According to HSE06 hybrid DFT, Al3 As2 Ga1 P2(112̄0) surface (P3m1) (9.8 Å thick film) has an ionization potential of 5.87 eV. According to DFT (PBEsol), Ca1 Li4 Sb2 (R3̄m) has a bulk modulus of 34 GPa. At the r2SCAN meta-GGA level, V substituting for Sn in SnPtO4 (P2/m) (1 in 4) shows a net spin moment of the cell of 1 μB and a largest spin moment on one atom of 0.904 μB. At the TM level, Al-site Co (CoAl) in CaTi2O4-type magnesium aluminate (1 in every 20 substituted) (remark: doubtful: it includes the strain energy of another functional's geometry) shows a substitution energy of 5.83 eV. According to r2SCAN meta-GGA, Al5 Cu3 (C2/m) has a calculated band gap of 0.00 eV. At the DFT (PBEsol) level, WMo2AlN4 (P3m1) shows a lowest optical phonon at the zone centre (negative if imaginary) of 45.10 cm⁻¹. At the HSE06 hybrid DFT level, S-site P (PS) (site 6 of 6) in Cd4 Hg3 S6 Se1 (P1) (1 in every 12 substituted) (remark: doubtful: it includes the strain energy of another functional's geometry) shows a substitution energy of 2.25 eV. At the MACE-MPA-0 (machine-learned potential) level, Al5 Ir4 Ti1 (P4/mmm) shows a shear modulus (Hill average) of 93.45 GPa, a Young's modulus (Hill average) of 244.2 GPa, an elastic constant C11 of 344.5 GPa, an elastic constant C12 of 150.9 GPa, an elastic constant C13 of 174.1 GPa and an elastic constant C33 of 234.8 GPa. At the r2SCAN meta-GGA level, Ag1 Se2 Y1 (P2/m) shows an elastic Debye temperature of 200.3 K. At the DSH level, Se substituting for N (site 1 of 4) in Hf3N2O3 (Cm) (1 in 8) (remark: doubtful) shows a calculated widest gap near the Fermi level of 1.756 eV. According to DFT (PBEsol), In2 Nb1 O8 Ta1 (P2) has a static dielectric constant of 19.0. At the r2SCAN meta-GGA level, Si substituting for As in Hf6MnAs2 (P-62m) (1 in 6) shows a lattice constant a of 7.361 Å, a lattice constant c of 3.650 Å, a mean distance from the doped site to its 9 nearest neighbours of 2.837 Å and a change in volume per atom of 0.015 %. According to HSE06 hybrid DFT, GeBiTe3 (P21/m) has a density of states within about 0.4 eV of the Fermi level of 0.423 states/eV per atom. According to DFT-LDA, Ag substituting for Mg (site 1 of 2) in clinopyroxene MgGeO3 (C2/c) (1 in 8) has a net spin moment of the cell of 1 μB and a largest spin moment on one atom of 0.445 μB. At the r2SCAN+rVV10 level, Ba4 Ca1 Sr3 Te8 (R3̄m) shows a mean electron effective mass of 0.37 electron masses. At the r2SCAN+SOC level, In4 La3 Mg2 (C2/m) (remark: doubtful: it includes the strain energy of another functional's geometry) shows a formation energy of -0.57 eV per atom. At the r2SCAN meta-GGA level, iridium tetrafluoride(010) surface (Fdd2) (14.3 Å thick film) shows a net magnetic moment of 0.33 μB per atom. According to r2SCAN+D3(BJ)-ATM, Mg-site Cd (CdMg) (site 2 of 2) in Mg5 O8 Zn3 (I4/mmm) (1 in every 10 substituted) has a substitution energy of 4.30 eV. According to SCAN+rVV10, Sn-site Sb (SbSn) in Nb1 S2 Se2 Sn1 (P3̄m1) (1 in every 4 substituted) has a density of states within about 0.4 eV of the Fermi level of 0.368 states/eV per atom. At the optB86b-vdW level, Ni substituting for Au in Sr5Au2Ag (Fmmm) (1 in 8) (remark: doubtful: it includes the strain energy of another functional's geometry) shows a substitution energy of 1.71 eV. According to HSE06 hybrid DFT, Fe2 Mn2 Ni1 Pd1 Pt2 (C2/m) has a net magnetic moment of 2.04 μB per atom. At the HSE03 level, Pd2 Sb1 Y1(112̄0) surface (P6₃/mmc) (11.3 Å thick film) shows a density of states within about 0.2 eV of the Fermi level of 0.448 states/eV per atom. According to HSE06 hybrid DFT, the (100) surface of ThCrS3 (Pnma) (14.2 Å film) (remark: not the ground state; doubtful) has an ionization potential of 4.58 eV. At the DFT-LDA level, the (100) surface of Ag3Al (C2/m) (8.0 Å film) (remark: doubtful: the cells may differ in a second way, such as a distortion that only some of them made, so their differences needn't come from the stated change) shows a density of states within about 0.2 eV of the Fermi level of 0.341 states/eV per atom.